Crystal, System, Theory, Remark, In 3d core-level binding energy shift relative to the In average in the defect-free film [eV]
amorphous InGaZnO4, "In atom (with a share of the trapped electrons; neighbours O at 2.10, 2.24 and 2.30 Å; nearest metal In at 2.99 Å; 3.11 Å from the defect) at interstitial H (charge -1; as a hydroxyl; nearest metals Zn at 2.4 Å, Ga at 2.4 Å, Zn at 2.7 Å, In at 3.1 Å and In at 3.3 Å)", LAK ΔSCF on r²SCAN geometries, "not checked against measurements; a learned potential made the glass; metals trap two of the electrons, and in HSE06 such forms are almost never as stable as charge +1; includes a lasting rearrangement of the glass; without the cell's charged background, about 0.2 eV higher per unit of positive charge", 0.40